formula & symmetry & system & functional & computed bandgap energy [eV] \\
\hline
CuPN$_2$ & I$\bar{4}$2d, No. 122 & +0.8% biaxial strain in the (100) plane & HSE06 & 3.36 \\
Sr4In2Zn6Sn3Ge5 & Fmm2 & - & HISS & 0.00 \\
In2AlP2As & P3m1 & - & HSE06 & 1.39 \\
SrBa$_3$O$_4$ & Cmmm, No. 65 & - & LDA & 1.75 \\